Calculations on the (110) facet of VNbO₄ [No. 109] (7.0 Å thick) with HSE06 hybrid DFT yield a calculated band gap of 2.42 eV.
With MACE-MPA-0 (machine-learned potential), we obtain for zincblende GaP [No. 216] a shear modulus (Hill average) of 41.22 GPa, a Young's modulus (Hill average) of 105.6 GPa, an elastic constant C11 of 120.6 GPa, an elastic constant C12 of 60.00 GPa, an elastic constant C44 of 50.63 GPa and a Poisson's ratio (Hill average) of 0.281. In experiments on it, the shear modulus is 56.5 GPa, the Young's modulus is 140 GPa, the C11 is 141.2 GPa (zincblende, single crystal, 300 K, n-type, 1-8e16 cm-3), the C12 is 62.5 GPa (cubic, single crystal), the C44 is 70 GPa and the Poisson's ratio is 0.31 (single crystal).
Calculations on SrTiO₃ [No. 160] with MACE-MPA-0 (machine-learned potential) yield a highest zone-centre vibration of the computed cell of 821.8 cm⁻¹.
With AM05, we obtain for Zr₄Nb₂CN₅ [No. 156] (dopants far apart) (remark: doubtful: it includes the strain energy of another functional's geometry) an interaction energy of the pair (negative for attraction) of -0.522 eV.
With optB86b-vdW, we obtain for the (100) facet of SrPd₂As₂ [No. 129] (9.0 Å thick) a work function of 4.15 eV.
With GGA-PBEsol, we obtain for the (0001) facet of Pt₂Al₃ [No. 164] (10.5 Å thick) a work function of 4.20 eV.
With GGA-PBE, we obtain for ordered In₀.₅Ga₀.₅ScO₃ [No. 8] (remark: doubtful: it includes the strain energy of another functional's geometry) an energy of formation of -2.53 eV/atom.
With GGA-PBEsol, we obtain for ordered Na₀.₅Li₀.₅Ba₃N [No. 187] a density of states within about 0.4 eV of the Fermi level of 0.795 states/eV per atom.
Calculations on the (101̄0) facet of 2H-Ge (H-passivated thin film, t = 10.4 Å) with WC yield a calculated smallest direct gap of 0.849 eV.
Calculations on the (112̄0) facet of CuPt-ordered In₀.₅Ga₀.₅P (10.0 Å thick) with rSCAN (remark: doubtful: it includes the strain energy of another functional's geometry) yield a surface energy of 0.72 J/m2.
With PET-OMat-S (machine-learned potential), we obtain for Ru₂PtNi [No. 156] a shear modulus (Hill average) of 97.72 GPa, a Young's modulus (Hill average) of 259.2 GPa, an elastic constant C11 of 413.3 GPa, an elastic constant C12 of 178.1 GPa, an elastic constant C13 of 159.2 GPa and an elastic constant C33 of 421.8 GPa.
With AM05, we obtain for a neutral germanium antisite on the silicon site (next to 3 Ge, 2 Si and 5 W) in WGeSi [No. 42] (27-atom supercell, elemental reference states) (remark: doubtful: it includes the strain energy of another functional's geometry) a defect formation energy of 0.55 eV.
Calculations on a neutral vacancy on the arsenic sublattice in CaBe₂As₂ [No. 164] (45 atoms per supercell) with r2SCAN meta-GGA yield a mean outward shift of the defect site's first shell of neighbours of 0.038 Å and a largest shift of a host atom of 0.250 Å.
Calculations on the (100) facet of MoAs₂ [No. 12] (7.9 Å thick) with r2SCAN meta-GGA yield a surface energy of 1.23 J/m2.
Calculations on the (001) facet of ε-Ti₂N [No. 136] (7.5 Å thick) with GGA-PBE yield a work function of 3.18 eV.
With DFT-LDA, we obtain for the (100) facet of LaFe₂Si₂ [No. 139] (4.1 Å thick) (remark: doubtful) a work function of 4.03 eV.
Calculations on the (010) facet of WMoC [No. 18] (5.2 Å thick) with GGA-PBE yield a surface energy of 3.22 J/m2.
With PET-OMAD-S+D3(BJ) (machine-learned potential), we obtain for ordered Al₀.₅In₀.₃Ga₀.₂As [No. 6] a volume of 23.6 Å³/atom.
With GGA-PBE, we obtain for MnP-type PtSi a lattice constant a of 5.661 Å, a lattice constant b of 3.625 Å, a lattice constant c of 5.998 Å, a density of 12.04 g/cm³, a mean distance to the nearest neighbour of 2.438 Å and a shortest distance between two atoms of 2.438 Å. Measurements on PtSi (Pnma) find a = 5.93 Å (oP8, on the paper's own axes) and a density of 12.4 g/cm³ (orthorhombic, 298 K).
Calculations on ordered Cd₀.₄Hg₀.₄Zn₀.₂S [No. 44] with revPBE+D3 yield an energy of formation of -0.56 eV/atom.
Calculations on Sc₂MgO₄ [No. 227] with MACE-MPA-0 (machine-learned potential) yield an energy of formation of -3.43 eV/atom.
Calculations on the (010) facet of NbWSi₄ [No. 11] (9.1 Å thick) with PET-MAD-S 1.6 (machine-learned potential) yield a surface energy of 2.20 J/m2.
With HSE06@PBE, we obtain for the (101̄0) facet of wurtzite ZnO (5.6 Å thick) a calculated band gap of 2.99 eV. Experimentally, bulk ZnO (P63mc) has a band gap of 3.2 eV (300 K).
Calculations on the (001) facet of Li [No. 225] (12.9 Å thick) with r2SCAN meta-GGA (remark: doubtful: it includes the strain energy of another functional's geometry) yield a surface energy of 0.49 J/m2.
With PBE+D3(BJ), we obtain for bismuth incorporated on the silicon sublattice (site 2 of 2) in SnGeSiN₄ [No. 6] (1/4 substitution) (remark: doubtful) a calculated widest gap near the Fermi level of 0.519 eV.
Calculations on selenium incorporated on the arsenic sublattice in Hg₂AsI [No. 160] (doped with 14.3% selenium) with GGA-PBEsol yield a density of states within about 0.4 eV of the Fermi level of 0.151 states/eV per atom.
Calculations on a thin film exposing the (110) face of ordered K₀.₅Na₀.₅H (~10 Å thick ({100} of the parent cubic lattice), outermost K replaced by Tl) with GGA-PBE yield a calculated band gap of 1.88 eV.
With GGA-PBEsol, we obtain for ordered CaInSb₀.₂₅As₀.₇₅ [No. 160] a density of 4.841 g/cm³, a mean distance to the nearest neighbour of 2.856 Å, a lattice constant a of 8.370 Å, a lattice constant c of 16.39 Å, a mean distance from Sb to its 7 nearest neighbours of 3.078 Å and a mean distance from As to its 7 nearest neighbours of 3.001 Å.
With r2SCAN meta-GGA, we obtain for a neutral vacancy on the cadmium sublattice in rocksalt CdO (supercell of 32 atoms, under oxygen-rich conditions) a defect formation energy of 2.07 eV.
With GGA-PBE, we obtain for the (112̄0) facet of ordered SnS₀.₅Se₀.₅ [No. 166] (8.3 Å thick) (remark: doubtful: it includes the strain energy of another functional's geometry) a surface energy of 0.11 J/m2.
Calculations on the (112̄0) facet of NiAl₆ [No. 166] (5.6 Å thick) with r2SCAN meta-GGA yield a work function of 4.26 eV.
Calculations on ordered Mg₀.₅Zn₀.₅VF₅ [No. 5] with r2SCAN meta-GGA yield a mean distance from Mg to its 5 nearest neighbours of 1.978 Å and a mean distance from Zn to its 5 nearest neighbours of 2.005 Å.